First-principles data

Hf1 N2 Ti1 (P4/mmm) was studied in r2SCAN, where its density equals 9.90 g/cm³, its energy above competing phases equals 46 meV/atom, its cohesive energy equals 7.04 eV/atom and its states at Fermi level equals 0.40 per eV per atom. Within r²SCAN+rVV10 with HSE06 band edges, a film of Ama2 Sr2GeSe4(100) on Fm-3m MgS(100) is found to have a valence offset (film less substrate) of 0.187 eV and a conduction offset (film less substrate) of -1.01 eV. a film of P2/c GdTaO4(010) on P-1 Mg2V2O7(001) was studied in r²SCAN+rVV10 with HSE06 band edges (remark: 4f levels left out), where its valence offset (film less substrate) equals -0.0547 eV and its conduction offset (film less substrate) equals 1.33 eV. Within r²SCAN+rVV10 with HSE06 band edges, Im-3m Nb(110)/C2/m Y2Si2O7(110) (remark: this method failed a lab check: a barrier's change between two metals on one substrate) is found to have an electron barrier of 1.73 eV and a hole barrier of 4.89 eV. K(110) on CaF2(111) (fluorite structure) was studied in r²SCAN+rVV10 (remark: this method failed a lab check: a work of adhesion's change between two substrates), where its work of separation equals 0.160 J/m², its work of adhesion (at most twice the metal's surface energy) equals 0.162 J/m² and its contact angle equals 77.2 degrees. Within r²SCAN+rVV10, Pm-3m Cu3Au(100) grown on P-3c1 Mg4Ta2O9(0001), lattice match 2 (remark: this method failed a lab check: work of separation) is found to have a work of separation of 0.973 J/m². amorphous SiO2/HfO2 with a mixed-oxide dipole layer (50% Ba, 50% Gd) was studied in r2SCAN (remark: a learned potential made the glass), where its added thickness equals 2.92 Å and its energy per cation from its crystalline oxide equals -0.864 eV. C2/c LaNbO4(010) grown on P2/c Lu2WO6(100) was studied in r²SCAN+rVV10, where its work of separation equals 1.54 J/m², its shortest distance across equals 2.13 Å and its interface dipole equals 0.282 eV. Within r²SCAN+rVV10, R-3m Bi2Se3(0001) on F-43m GaAs(111)B is found to have a work of separation of 0.164 J/m², a shortest distance across of 2.53 Å and an interface dipole of -0.352 eV. Within r²SCAN+rVV10, Pm-3m HfRu(100) grown on P4/nmm NdOCl(001) is found to have a shortest distance across of 2.56 Å and an interface dipole of 0.943 eV. Within r²SCAN+rVV10, Im-3m Cr(110) on F-43m BN(110) is found to have a shortest distance across of 2.04 Å and an interface dipole of -0.388 eV. Within r²SCAN+rVV10 with HSE06 band edges, Pm-3m TbMg(100)/P63mc ZnS(10-10) [4H polytype] (remark: this method failed a lab check: a barrier's change between two metals on one substrate; 4f levels left out) is found to have an electron barrier of 0.692 eV and a hole barrier of 2.75 eV. Within r²SCAN+rVV10, P42/mnm IrO2(110) on Pmn21 Cu2CdSiS4(110) is found to have a shortest distance across of 1.93 Å and an interface dipole of 1.36 eV. Within r²SCAN+rVV10 with HSE06 band edges, a film of F-43m BeSe(100) on P-43m Cu3VSe4(100) is found to have a valence offset (film less substrate) of 0.658 eV and a conduction offset (film less substrate) of 2.30 eV. Within r²SCAN with HSE06 band edges, the InAs(001)/Cu interface (remark: this method failed a lab check: a barrier's change between two contacts on one III–V crystal; this method failed a lab check: a barrier's change between two nitrides or other such compounds on Si or Ge) is found to have an electron barrier of -0.331 eV and a hole barrier of 0.580 eV. In experiments on Cu on InAs, the Schottky barrier for holes is 0.38 eV ((110) face, 80 K, p-type, atomically clean or etched surface). Within r²SCAN+rVV10, Fd-3m LaRh2(100) grown on Fm-3m YSb(100) is found to have a work of separation of 2.00 J/m², a shortest distance across of 2.55 Å and a contact potential of -0.0694 eV. VSi2 on InGaP2(110) was studied in r²SCAN with HSE06 band edges (remark: this method failed a lab check: a barrier's change between two contacts on one III–V crystal; this method failed a lab check: a barrier's change between two nitrides or other such compounds on Si or Ge), where its electron barrier equals 0.720 eV and its hole barrier equals 1.01 eV. Within r2SCAN, AlB2-type manganese diboride is found to have an energy of formation of -0.3 eV/atom. In experiments on it, the formation enthalpy is -94.1 kJ/mol (hexagonal, 298.15 K). Within r²SCAN+rVV10 with HSE06 band edges, R-3m Pt3Te4(0001)/R-3m NaLuS2(0001) (remark: this method failed a lab check: a barrier's change between two metals on one substrate) is found to have an electron barrier of 2.92 eV and a hole barrier of 0.328 eV. Pnma SrGd2O4(001) on Pmc21 ScAlN2(010) [wurtzite (10-10)] was studied in r²SCAN+rVV10 with HSE06 band edges (remark: 4f levels left out), where its valence offset (film less substrate) equals -2.09 eV and its conduction offset (film less substrate) equals -1.21 eV. Within r²SCAN+rVV10, C2/m TaSb2(20-1) grown on Fm-3m Cu(100) is found to have a work of separation of 2.10 J/m², a shortest distance across of 2.43 Å and a contact potential of 0.286 eV. F-43m HoNiSb(110) on I4/mmm Ba4Sb2O(001) was studied in r²SCAN+rVV10 with HSE06 band edges (remark: 4f levels left out), where its valence offset (film less substrate) equals 0.491 eV and its conduction offset (film less substrate) equals -0.0514 eV. Pnma PtGe(101) grown on F-43m CuCl(110) was studied in r²SCAN+rVV10 (remark: this method failed a lab check: work of separation), where its work of separation equals 0.879 J/m². Within r²SCAN+rVV10, Fm-3m Ag(100) grown on P63/mmc CuScO2(11-20), lattice match 2 is found to have a shortest distance across of 2.47 Å and an interface dipole of 0.911 eV. Within r²SCAN+rVV10, the 2D heterostructure WTeSe/MoTe2 is found to have a binding energy of 17.4 meV/Å², a spacing of 3.70 Å and an interface dipole of 0.0569 eV. Within r²SCAN+rVV10, P4mm BaTiO3(110) grown on F-43m CdTe(110) is found to have a work of separation of 0.403 J/m² and a shortest distance across of 2.20 Å. Within r²SCAN+rVV10 with HSE06 band edges, C2/m CuAl(001)/I-42d CuAlTe2(110), lattice match 2 (remark: this method failed a lab check: a barrier's change between two metals on one substrate) is found to have an electron barrier of 1.24 eV and a hole barrier of 0.868 eV. Fm-3m SrO(100) grown on Pm-3m Sr3BiN(110), lattice match 2 was studied in r²SCAN+rVV10, where its work of separation equals 0.522 J/m², its shortest distance across equals 2.53 Å and its interface dipole equals -0.505 eV. a film of Fm-3m CaO(100) on P63mc ZnO(11-20), lattice match 2 was studied in r²SCAN+rVV10 with HSE06 band edges, where its valence offset (film less substrate) equals -0.308 eV and its conduction offset (film less substrate) equals 2.48 eV. P63mc CdBr2(0001) [4H polytype] grown on P-31m CdAs2O6(10-10) was studied in r²SCAN+rVV10, where its work of separation equals 0.209 J/m², its shortest distance across equals 3.10 Å and its interface dipole equals -0.347 eV. Fm-3m CaF2(111) grown on Fm-3m Tl2PtCl6(111) was studied in r²SCAN+rVV10, where its work of separation equals 0.383 J/m², its shortest distance across equals 2.54 Å and its interface dipole equals -0.00534 eV. Within r²SCAN+rVV10 with HSE06 band edges, I4/mmm Li2CN2(100) on P63mc CdSe(10-10) is found to have a valence offset (film less substrate) of -0.298 eV and a conduction offset (film less substrate) of 3.16 eV.